{"formula": "magnesium oxide", "case": "Vac_Mg center, charge -2, atom: Mg with 6 O at 1.98 to 2.12 Å, 4.2 Å from the defect", "xc": "PBEsol ΔSCF on r2SCAN geometries", "remark": "such values missed their lab check, which had only other elements; the frozen core may make Mg's shifts 10 to 20% too large", "core-level Mg 2p binding-energy shift (relative to the perfect crystal) [eV]": -0.93}
{"formula": "the gas-phase dissociative ionization e⁻ + IrH(PF3) → IrH⁺ + PF3 + 2 e⁻", "xc": "B2GP-PLYP-D3(BJ)//ωB97X-D3(BJ)", "remark": "not checked against measurements; includes a large, rough spin-orbit shift", "thermochemical threshold energy at 0 K [eV]": 11.37}
{"formula": "β-Si3N4", "sg": "P63/m", "case": "B on Si's site, charge 0, spin 1/2, about Cs symmetry, nucleus: Si with 4 N at 1.73 to 1.74 Å, 3.41 Å from the atom with the most spin, mean of 4 alike", "xc": "r2SCAN on HSE06 geometries", "remark": "the isotropic part lacks core polarization", "isotropic ²⁹Si hyperfine coupling a [MHz]": 4.37, "axial ²⁹Si hyperfine coupling b (A∥ = a + 2b) [MHz]": -0.47}
{"formula": "zirconium", "sg": "P6₃/mmc", "case": "Al substituting for Zr at the I2 intrinsic stacking fault on (0001)", "xc": "r2SCAN meta-GGA", "distance from Al to its nearest atom (on the site nearest the fault plane) [Å]": 3.115, "distance from Al to its nearest atom (far from the fault) [Å]": 3.103, "relaxation volume (far from the fault) [Å³]": -9.1}
{"formula": "Ruddlesden-Popper Ca3Hf2O7", "case": "stress-free, space group Cmc21, the ideal Ruddlesden-Popper cell's axes a ≤ b", "xc": "DFT (PBEsol)", "remark": "the same calculation in r2SCAN+rVV10 missed its lab check", "soft-mode frequency along a [cm-1]": 169, "soft-mode frequency along b [cm-1]": 169, "soft-mode frequency along c [cm-1]": 129, "soft-mode share of the ionic permittivity along a": 0.12, "soft-mode share of the ionic permittivity along b": 0.12, "soft-mode share of the ionic permittivity along c": 0.10}
{"formula": "free pair of neutral strontium and yttrium atoms", "case": "classical trajectories on the repulsive branch of the lowest potential curve found, Sr impinging on stationary Y, laboratory impact energy", "xc": "scalar-relativistic r2SCAN", "remark": "not checked against measurements", "nuclear stopping cross section (at 199 eV) [eV Å²]": 513, "nuclear stopping cross section (at 596 eV) [eV Å²]": 933, "nuclear stopping cross section (at 1986 eV) [eV Å²]": 1610, "nuclear stopping cross section (at 5957 eV) [eV Å²]": 2500}
{"formula": "a-In–Ga–Zn–O with cation ratio In:Ga:Zn = 1:3:6", "case": "Zn atom (bonded to 4 O; 3.80 Å from the defect) at an O vacancy holding one H (charge +1; as H on metal; the missing O was bonded to 1 In and 2 Zn; nearest metals Zn at 1.9 Å, In at 2.1 Å, Zn at 2.4 Å, Zn at 3.0 Å and Zn at 3.0 Å)", "xc": "HSE06 on r2SCAN geometries", "remark": "such values missed their lab check; a learned potential made the glass", "quadrupole coupling C_Q of ⁶⁷Zn [MHz]": 15.1}
{"formula": "cleavage of the SiF₃–Cl bond in gas-phase SiF₃Cl", "xc": "r2SCAN-D4//ωB97X-D3(BJ)", "remark": "not checked against measurements", "bond dissociation energy at 0 K [eV]": 4.93}
{"formula": "gaseous Hf(OMe)4(NHMe2)", "case": "name: (dimethylamine)tetramethoxohafnium", "xc": "r2SCAN-D4//ωB97X-D3(BJ)", "remark": "not checked against measurements", "vertical ionization energy [eV]": 8.16}
{"formula": "Zn2 supported on H-capped Si(111), with a single H atom per top-layer Si atom", "case": "most stable structure located, not reacted with the substrate", "xc": "r2SCAN+rVV10", "remark": "this method missed its lab check", "binding energy per atom against isolated adatoms (positive if bound) [eV]": 0.08, "energy to detach one atom as an isolated adatom [eV]": 0.15, "energy per atom relative to the bulk metal [eV]": 1.51, "binding energy per atom against free atoms (positive if bound) [eV]": 0.18}
{"formula": "binding of C₃H₂O₄²⁻ to [Ga(H₂O)₆]³⁺ in water to give [Ga(C₃H₂O₄)(H₂O)₄]⁺ and 2 H₂O", "case": "ligand, in any protonation state: malonate", "xc": "ωB97M-V/C-PCM//B3LYP-D4 with no outer waters", "remark": "the same calculation in ωB97M-V/SMD missed its lab check", "log10 of the binding constant at 25 °C": 38.4}
{"formula": "[Pd(NH₃)(H₂O)₃]²⁺(aq) + NH₃(aq) ⇌ [Pd(NH₃)₂(H₂O)₂]²⁺(aq) + H₂O", "xc": "PBE0-D3(BJ)/SMD//B3LYP-D4 with no outer waters", "remark": "the same calculation in ωB97M-V/SMD missed its lab check; the method's mean absolute error on like measurements is 8.8 log units", "log10 of the binding constant at 25 °C": 14.4}
{"formula": "anatase SnO2", "case": "stress-free, space group I41/amd, the ideal anatase cell's axes a ≤ b, single domain at 0 K and fixed strain", "xc": "DFT (PBEsol)", "remark": "the same calculation in r2SCAN+rVV10 missed its lab check", "permittivity between fields of ±1 MV/cm (along b)": 10.4, "polarization induced by 1 MV/cm (along b) [μC/cm²]": 0.83, "energy density stored at 1 MV/cm (along b) [J/cm³]": 0.42}
{"formula": "a-In–Ga–Zn–O with cation ratio In:Ga:Zn = 3:1:2", "case": "In atom (bonded to 5 O; 2.86 Å from the defect) at interstitial H (charge +1; as a hydroxyl; nearest metals In at 2.4 Å, In at 2.6 Å, In at 2.8 Å, In at 2.9 Å and In at 3.4 Å)", "xc": "LAK on r2SCAN geometries", "remark": "such values missed their lab check, which had only other elements; a learned potential made the glass; the sign means little, as η is near 1", "quadrupole coupling C_Q of ¹¹⁵In [MHz]": -115}
{"formula": "alpha-alumina", "sg": "R3̄c", "case": "Alᵢ center, charge 0, spin 1/2, about C3 symmetry, nucleus: O with 4 Al at 1.81 to 2.02 Å, 1.81 Å from the atom with the most spin, mean of 3 alike", "xc": "HSE06 hybrid DFT", "remark": "the state is in doubt", "principal ¹⁷O hyperfine value (smallest in size) [MHz]": -71.7, "principal ¹⁷O hyperfine value (middle in size) [MHz]": -71.9, "principal ¹⁷O hyperfine value (largest in size) [MHz]": -95.7, "core-polarization part of the isotropic ¹⁷O hyperfine coupling [MHz]": 4.96}
{"formula": "FCC Rh (111)/BCC Ta (110) (7 atomic layers)/FCC Rh (111) stack", "case": "bottom-to-top order, 11:9:11 commensurate interface supercell (surface cells per layer), max. strain 0.4%, layer-to-layer twist of close-packed rows 5°, then 5°, top and bottom electrodes aligned", "xc": "LAK + Landauer transport", "remark": "the same calculation in r2SCAN missed its lab check on sharp joins of pure metals; an idealized interface", "specific resistance [fΩ m²]": 1.73, "mean electron reflection probability [%]": 79.3, "Landauer conductance per area [×10¹⁵ S/m²]": 0.4599}
{"formula": "CrBa₃N₃", "sg": "P6₃/m", "case": "at the r2SCAN equilibrium geometry", "xc": "HSE06 + Boltzmann transport with a constant mean free path", "remark": "the same calculation in r2SCAN missed its lab check; the structure isn't fully relaxed; a component's sign depends on the scattering that is assumed; so anisotropic that a polycrystal's value can lie far from the mean; numerically unsure, as it hardly conducts in one direction", "ordinary weak-field Hall coefficient at 295 K (negative if electron-like) (field along a) [×10⁻¹⁰ m³/C]": -3.43, "ordinary weak-field Hall coefficient at 295 K (negative if electron-like) (field along c) [×10⁻¹⁰ m³/C]": 567, "ordinary weak-field Hall coefficient at 295 K (negative if electron-like) (averaged over directions) [×10⁻¹⁰ m³/C]": 187}
{"formula": "regular Si-O bond near the interface of SiO2 on the polar faces of 4H-SiC", "case": "0.1 Å into the amorphous SiO2 from interface 1, the Si face, (0001), of 4H-SiC against SiO2, total charge 0, reaction: Si-O + H2 → Si-H + H-O", "xc": "HISS", "remark": "one path at one site in one model; not checked against measurements", "energy of the transition state relative to the neutral site alone and H2 in the gas [eV]": 2.64, "energy of the final state relative to the neutral site alone and H2 in the gas [eV]": 1.75}
{"formula": "SiH3Me adsorbed on bare Cu(111)", "case": "non-dissociative adsorption, θ = 1.14 nm⁻²", "xc": "rev-vdW-DF2", "shortest bond from adsorbate Si to surface Cu [Å]": 2.42}
{"formula": "CH₃C(CH)OH* dissociation to CH₃C(CH)O* + H* on the RhAl(110) surface exposing both Al and Rh", "xc": "optB88-vdW//rev-vdW-DF2", "remark": "the same calculation in rev-vdW-DF2 missed its lab check", "activation barrier from the adsorbed reactant [eV]": 0.37}
{"formula": "gas-phase reaction ZnCpMe → ZnCp + Me", "xc": "a collision-limit estimate on ωB97M(2)//PBE0-D3(BJ)", "remark": "not checked against measurements", "log10 of an upper bound on the high-pressure rate constant in s⁻¹ (200 °C)": -15.5, "log10 of an upper bound on the high-pressure rate constant in s⁻¹ (300 °C)": -9.5, "log10 of an upper bound on the high-pressure rate constant in s⁻¹ (400 °C)": -5.4}
{"formula": "an extra Cu atom in amorphous SiOCN with 11% H", "case": "charge 0, mean over cells", "xc": "r2SCAN meta-GGA", "remark": "not checked against measurements; the glass is a bond-switching model", "barrier to migrate 10 Å from its lowest site [eV]": 1.79}
{"formula": "am-InGaZnO₄", "case": "O atom (bonded to 1 In, 2 Ga and 1 Zn; 3.44 Å from the defect) at interstitial H (charge +1; as a hydroxyl; nearest metals Zn at 2.2 Å, Ga at 2.4 Å, In at 2.7 Å, Ga at 2.8 Å and In at 2.9 Å)", "xc": "r2SCAN meta-GGA", "remark": "such values missed their lab check; a learned potential made the glass", "quadrupole coupling C_Q of ¹⁷O [MHz]": -2.45, "field-gradient asymmetry η": 0.32}
{"formula": "gas-phase dissociative electron attachment e⁻ + Ru(allyl)I → Ru(allyl)⁻ + I", "xc": "B2GP-PLYP-D3(BJ)//ωB97X-D3(BJ)", "remark": "not checked against measurements; a ground state's spin is unsure; lacks the spin-orbit correction", "thermochemical threshold energy at 0 K [eV]": 2.95}